mTASK run on monoclinic ordered Mg₀.₇₅Zn₀.₂₅Se₀.₂₅S₀.₂₅Te₀.₅ (Pm), superlattice period 2 + 2 finished: theoretical band gap = 3.3 eV